DFT results

Formula & Space group & System & Theory & Result \\
\hline
CaInCl4 & C2/m & - & r²SCAN+rVV10 & volumetric mass density 2.89 g/cm3; ΔE vs. competing phases 84 meV atom⁻¹; cohesive energy E$_c$ 3.66 eV atom⁻¹ \\
La$_7$Lu & P-6m2, no. 187 & - & r²SCAN+rVV10 & total magnetic moment per atom 0.03 μ_B/atom \\
HNaPd & P4/mmm, no. 123 & - & DFT (r2SCAN) & formation enthalpy -0.23 eV atom⁻¹ \\
CdK$_2$O$_6$Te$_2$ & R-3m, no. 166 & - & DFT (r2SCAN) & total magnetic moment per atom 0.00 μ_B/atom \\
GaN$_4$TaZn$_2$ & I-4, no. 82 & temperature: 300 & DFT (r2SCAN) & lattice thermal conductivity along the most conductive direction at 300 K (BTE, r2SCAN) 47.58 W m⁻¹ K⁻¹; isotopically pure average lattice thermal conductivity at 300 K (r2SCAN, BTE) 47.51 W m⁻¹ K⁻¹; 4ph scattering rate Γ$_{4ph}$ normalised by the total rate for heat-carrying modes at 300 K (BTE with r2SCAN force constants) 5 %; phonon mean free path at which the normalized cumulative κ$_L$ reaches 0.5 (BTE with r2SCAN, T = 300 K) 211.2 nm; lattice thermal conductivity along the a axis at 300 K from the Boltzmann transport equation with r2SCAN 43.17 W m⁻¹ K⁻¹; κ$_{lat}$,b (300 K, BTE, r2SCAN) 43.17 W m⁻¹ K⁻¹ \\
Cu$_2$GaInS$_4$ & I-42m, no. 121 & - & the Wannier-Mott model (on r²SCAN's masses and permittivity) & exciton radius in the hydrogenic Wannier-Mott model 44.8 angstrom; exciton binding energy E$_b$ (Wannier–Mott model) 0.020 eV \\
F$_5$O$_2$Pb$_2$V & P-1, no. 2 & - & DFT (r2SCAN) & volumetric mass density 6.81 g/cm3; ΔE vs. competing phases -22 meV atom⁻¹; cohesive energy E$_c$ 4.66 eV atom⁻¹ \\
Hf$_5$Ni$_3$Sb$_5$Tc$_2$ & C2, no. 5 & - & DFT (r2SCAN) & total magnetic moment per atom 0.00 μ_B/atom \\
LaBiO2Se & Amm2 & no spin & DFT (r2SCAN) & formation enthalpy -2.20 eV atom⁻¹ \\
B$_2$MoTa & Amm2, no. 38 & - & time-dependent LDA & energy loss at the strongest EEL peak by time-dependent density functional theory 25.1 eV \\
GeNa$_2$O$_3$ & Cmc2$_1$, no. 36 & - & DFT (r2SCAN) & high-frequency dielectric constant ε$_∞$ 2.58; wavenumber of the lowest optical phonon at the Γ point 138 cm⁻¹; maximum zone-center phonon frequency with LO-TO splitting 857 cm⁻¹; ω$_{min}$ of the polar optical modes 178 cm⁻¹; Δn(0) 0.56 \\
InTe & P6$_3$/mmc, no. 194 & gap: HSE06, wavelength: 589, thickness: 500 & r²SCAN with spin-orbit coupling, by independent particles and with the shift to HSE06's gap & variation of the optical absorption onset with polarisation (SOC included) 0.72 eV; maximum theoretical photovoltaic efficiency of a 500 nm thick absorber layer including spin-orbit coupling 20.7 %; high-frequency dielectric constant in the independent-particle approximation with spin-orbit coupling 9.27 \\
BrClIn$_2$Te$_2$ & Pm, no. 6 & - & optB86b-vdW & volumetric mass density 4.82 g/cm3 \\
ZrTe3 & P21/m & wavelength: 633, thickness: 10 & r²SCAN, for the best-conducting or the mean polarisation & lowest plasmon excitation energy (polarization-averaged or polarized along the best-conducting direction) 17.40 eV \\
CaH$_4$KPd$_2$ & P4/mmm, no. 123 & - & DFT (r2SCAN) & V/N 13.2 Å3/atom \\
empressite (AgTe) & - & - & r²SCAN+rVV10 & calculated Kane energy at the minimum direct band gap 0.63 eV \\